DFT results

Compound	Symmetry	Case	Functional	Remark	Result
gas-phase dissociative ionization e⁻ + FeCpMe(CO) → FeCp(CO)⁺ + CH3 + 2 e⁻	-	-	r2SCAN-D4//ωB97X-D3(BJ)	not checked against measurements; a ground state's spin is unsure	0 K thermochemical threshold energy 9.28 eV
gallium monophosphide	-	substitutional oxygen impurity at the phosphorus site, charge +1, no free-carrier scattering	HSE06 (partly with r2SCAN force constants) + T-matrix and Boltzmann transport	the same calculation in r2SCAN missed its lab check on dopants that give free carriers; the defect's scattering is probably a little low	concentration of defects at which the phonon thermal conductivity at 300 K falls by 10% 9.5e+17 per cm³; concentration of defects at which the phonon thermal conductivity at 300 K falls by 50% 2.7e+19 per cm³
the gas-phase dissociative ionization e⁻ + VS → V⁺ + S + 2 e⁻	-	-	B2GP-PLYP-D3(BJ)//ωB97X-D3(BJ)	not checked against measurements	0 K thermochemical threshold energy 10.80 eV
the gas-phase dissociation (CH2SiH3)2⁺ → SiH3CH2CH2⁺ + SiH3	-	parent molecule: 1,4-disilabutane	ωB97M-V//ωB97X-D3(BJ)	not checked against measurements	0 K dissociation energy 1.39 eV
4H-carborundum	-	silicon vacancy defect, 4H polytype, charge -3, spin 1/2, on the quasi-cubic site of Si, about Cs symmetry	PBEsol on HSE06 geometries	a mean over unlike nuclei or directions	total spin population on the C atoms 0.93 electrons; total spin population on the Si atoms 0.07 electrons
iridium	Fm-3m	free-standing 0.67 nm thick (111) film, 3 atomic layers, with 7.8 O atoms/nm² adsorbed in an ordered layer on the top face	r2SCAN	not checked against measurements; magnetic here, unlike the bulk, perhaps spuriously	oxygen adsorption energy ΔE_ads per adatom (referenced to ½ O2, negative if favorable, without zero-point correction) -1.62 eV
an isolated pair of neutral Co and Cu atoms	-	lowest electronic state found, classical scattering by the repulsive part of the potential, by centre-of-mass energy	scalar-relativistic MP2	not checked against measurements; less sure, as one determinant describes the pair poorly	diffusion cross section at 100 eV 3.30 Å²; diffusion cross section at 300 eV 2.06 Å²; diffusion cross section at 1000 eV 1.09 Å²; diffusion cross section at 3000 eV 0.573 Å²
CH3CH(CH2)NCHCNC(CH2)CH2* → CH3CH(CH2)NCHCNCCH2* + CH2* reaction on nickel-terminated δ-Ni2Si(100) (axes b < a < c)	-	-	harmonic transition-state theory on rev-vdW-DF2	this method missed its lab check on barriers	base-10 logarithm of the forward reaction rate constant in s⁻¹ at 200 °C -1.0; base-10 logarithm of the forward reaction rate constant in s⁻¹ at 300 °C 1.4; base-10 logarithm of the forward reaction rate constant in s⁻¹ at 400 °C 3.0; log10 kb (s⁻¹ per site, unit coverages) at 300 °C 8.5
indium mononitride	P63mc	Sn on In's site at the inversion domain boundary of the type IDB* on (10-10), charge +1	r2SCAN	-	Q_Bader(Sn), site nearest the fault plane 1.99 e; dNN(Sn), site closest to fault plane 2.077 Å; QTAIM charge of Sn at a site remote from the fault 2.00 e; shortest bond length of Sn in the bulk-like region away from the fault 2.085 Å
amorphous InGaZnO4 (cooled at 3 K/ps)	-	O atom (bonded to 2 In and 1 Ga; 3.35 Å from the defect) at an O vacancy holding one H (charge -1; as H on metal; the missing O was bonded to 2 Ga and 1 Zn; nearest metals Zn at 1.4 Å, Ga at 1.4 Å, Ga at 2.0 Å, Zn at 3.4 Å and Zn at 3.7 Å)	r2SCAN	such values missed their lab check; a learned potential made the glass; it may ionize in a larger cell; metals trap two of the electrons, and in HSE06 such forms are almost never as stable as charge +1	C_Q (e²qQ/h) of ¹⁷O 3.46 MHz; quadrupolar asymmetry parameter ηQ 0.34
CH2NH* → CH2N* + H* on Pt(111)	-	-	optB88-vdW//rev-vdW-DF2	not checked against measurements	reaction energy with each species adsorbed separately 0.23 eV
amorphous SiO2 network averaging 1/6 OH group per Si atom (model stoichiometry Si36O75H6)	-	reaction Si-OH + HCl → Si-Cl + H2O of one molecule with one Si-OH bond, at one 1.61 Å bond picked for a low transition state, with the attacked Si bonded to 4 O, and the leaving O to 1 H and 1 Si at an angle of 125° to the bond	r2SCAN on r2SCAN+rVV10 geometries	not checked against measurements; the glass is a bond-switching model	initial-state energy (molecule next to the bond) referenced to the free gas and the bare glass -0.04 eV